## HfZrNiP (P21/m)
DFT-r2SCAN results
density of states at the Fermi energy: 0.64 per eV per atom